Compound, System, Functional, Remark, ⟨τph-def⁻¹⟩ at 0.5 THz [ns⁻¹], ⟨τph-def⁻¹⟩ at 1 THz [ns⁻¹], ⟨τph-def⁻¹⟩ at 1.5 THz [ns⁻¹], ⟨τph-def⁻¹⟩ at 2 THz [ns⁻¹], ⟨τph-def⁻¹⟩ at 3 THz [ns⁻¹], ⟨τph-def⁻¹⟩ at 4 THz [ns⁻¹]
B3 aluminum arsenide, "F atom occupying an As lattice site (FAs), defect charge +2, F in a relaxed off-site position, scattering by free carriers excluded, 1e20 defects per cm³", r2SCAN + T-matrix and Boltzmann transport, this method missed its lab check on dopants that give free carriers; the defect's scattering is probably a little low, 0.085, 1.6, 11, 59, 100, 120